Calculations on Ga$_2$O$_7$Ti$_2$ (space group No. 14) with r²SCAN yield a mean Bader basin volume (Ga) of 8.1 Å³, a mean Bader basin volume (Ti) of 8.0 Å³ and a mean Bader basin volume (O) of 15.1 Å³.